{"formula": "freestanding ZrO2 membrane with (110) faces and 2 cation layers, derived from the tetragonal P42/nmc polymorph", "case": "orientation given for a 3.6 × 3.6 × 5.2 Å bulk cell, top and bottom each with 2 × (O exchanged for 2 F) per 26 Å²", "xc": "r2SCAN+rVV10", "remark": "not checked against measurements; the film left that phase as it relaxed, and what it became depends on the search; the bare film was held to its symmetry", "reaction energy ΔEr of the pristine film with HF, releasing H2O, per O replaced by 2 F (negative if favourable) [eV]": -3.621}
{"formula": "(111)-cut slab of cubic HfO2 (P-43m) with 5 cationic layers and vacuum on both sides", "case": "H2O coverage of 2 per 44 Å² on each side", "xc": "r2SCAN+rVV10", "remark": "this method missed its lab check; the film left that phase as it relaxed, and what it became depends on the search; the bare film was held to its symmetry", "binding energy per adsorbed H2O relative to the pristine film (negative for favorable binding) [eV]": -1.673}
{"formula": "isolated slab with 5 metal-atom layers built from bulk ferroelectric Pca21 Hf0.5Zr0.5O2 in the (111) orientation", "case": "5 H2O adsorbed for every 45 Å² of each face, alternately stacked Hf and Zr planes, polar direction parallel to c", "xc": "LDA on r2SCAN+rVV10 geometries", "remark": "the same calculation in r2SCAN+rVV10 missed its lab check; includes the effect of the field from its faces' net charge", "binding energy per adsorbed H2O relative to the pristine film (negative for favorable binding) [eV]": -1.439}